Computed values

1. In2GaAs3 (P3m1), keeping the In2GaP3 lattice: DFT-PBEsol (remark: without LO-TO splitting) highest zone-center phonon frequency 288 cm⁻¹